Calculated properties

orthorhombic AgLa₃N (space group Pnma, No. 62)
functional: DFT-r2SCAN
net magnetic moment: 0.0 μB per atom

LaVO4 (space group P21/c), neutral V vacancy, V-rich
functional: DFT-r2SCAN
formation energy: 12.5 eV

trigonal Bi₂SeY₃ (space group P3̄m1, No. 164)
functional: r2SCAN+rVV10
net magnetic moment: 0.0 μB per atom

L12 Pd₃Sn
functional: DFT-PBEsol
formation energy: -0.5 eV per atom